Q: What does harmonic transition-state theory on rev-vdW-DF2 give for the reaction NiCp2* + H* → Ni(Cp)* + CpH* on Ni-terminated δ-Ni2Si(100) (axes b < a < c) (remark: this method missed its lab check on barriers; the path may rise further; only an estimate, as no saddle converged)?
A: The log10 of the forward rate constant in s⁻¹ at 200 °C, per site at unit coverages is 1.0, the log10 of the forward rate constant in s⁻¹ at 300 °C, per site at unit coverages is 3.2, the log10 of the forward rate constant in s⁻¹ at 400 °C, per site at unit coverages is 4.8 and the log10 of the reverse rate constant in s⁻¹ at 300 °C, per site at unit coverages is -19.5.

Task: estimate the PBE0-D3(BJ) on r2SCAN+rVV10 geometries result for one NH3 molecule in carbon-doped oxide (SiCOH) with one CH3 for every three Si (amorphous Si30C10O55H30 model) (guest in the most stable position of one cell, its centre 2.63 Å from the nearest atom of the empty glass, nearest guest–host pair H–O at 2.51 Å) (remark: not checked against measurements; the glass is a bond-switching model).
Answer: solution energy (relative to the free gas, negative if bound) -0.42 eV

Task: estimate the r2SCAN on HSE06 geometries result for a vacant silicon site in hafnon (HfO4Si) (charge -1, spin 1/2, about C1 symmetry, nucleus: Hf with 8 O at 1.97 to 2.40 Å, 3.2 Å from the atom with the most spin).
Answer: Voronoi spin population of the atom -0.002 electrons

Q: What does r2SCAN+rVV10//rev-vdW-DF2 give for adsorbed CH3C(O)CHCCH on Al/Ir-terminated IrAl(110) (remark: the same calculation in rev-vdW-DF2 missed its lab check)?
A: The energy of formation from CH4(g), H2O(g) and H2(g) is 5.00 eV.

Q: What does rev-vdW-DF2 give for substitutional Cl at an inner N site in a freestanding MoSi2N4 monolayer (remark: not checked against measurements)?
A: The formation energy when neutral (from Cl2 gas and N2 gas) is 3.40 eV.

Task: estimate the HSE06 ΔSCF on r2SCAN+rVV10 geometries result for a surface Ga atom (bonded to 4 O, and to O of the adsorbate; 1.9 Å below the adsorbate-free surface's top heavy atom) beside intact adsorbed Si(OEt)4 on InGaZnO4 (amorphous, bare surface) (adsorbed at a surface density of 0.86 × 10¹⁴ per cm²) (remark: its lab check passed, but had no case like this; one small patch, and a learned potential made the glass; its calibration, in a metal, may not carry over; at best metastable, as a reacted form is lower).
Answer: Ga 2p3/2 XPS binding energy referred to the vacuum level of the surface before adsorption and calibrated to a single measured peak 1123.45 eV

Q: What does harmonic transition-state theory on r2SCAN+rVV10//rev-vdW-DF2 give for the reaction Ru(acac)3* + H* → Ru(acac)2* + Hacac* on Ru(10-15) (Hacac: acetylacetone (enol), acac: acetylacetonate) (remark: the same calculation in rev-vdW-DF2 missed its lab check on barriers; a lower path, on which other bonds change too, may exist; the barrier may be far too high, as the path may not begin at the reactant's lowest pose; only an estimate, as no saddle converged)?
A: The log10 of the forward rate constant in s⁻¹ at 200 °C, per site at unit coverages is -6.8, the log10 of the forward rate constant in s⁻¹ at 300 °C, per site at unit coverages is -3.3, the log10 of the forward rate constant in s⁻¹ at 400 °C, per site at unit coverages is -0.9 and the log10 of the reverse rate constant in s⁻¹ at 300 °C, per site at unit coverages is -12.0.

Task: estimate the r2SCAN+rVV10 result for a single Cr adatom on suspended graphene with a Stone–Wales (55-77) defect (adsorption site, 72-atom periodic sheet) (remark: the atom heals the defect).
Answer: adatom-side work function 4.06 eV